DFT results

Formula; Symmetry; System; Theory; Remark; Electron affinity [eV]
CoNaOTe; R3m, no. 160; (11-20)-oriented surface, film thickness 6.5 Å; PBEsol; doubtful: the cells may differ in a second way, such as a distortion that only some of them made, so their differences needn't come from the stated change; 3.86
zircon-type BNbO4; -; (110)-oriented surface, film thickness 4.4 Å; PBEsol; -; 5.46
Cd3SeTe2; Imm2, no. 44; (010)-oriented surface, film thickness 13.5 Å; HSE06@PBE; -; 4.03
ScSbTe3; P2/m, no. 10; sheet, number of layers: 2; PBE+D3(BJ); -; 4.82